Computed values

AgInP2O7 (No. 14) was studied in DFT (r2SCAN), where its magnetic moment per atom equals 0.00 μB per atom.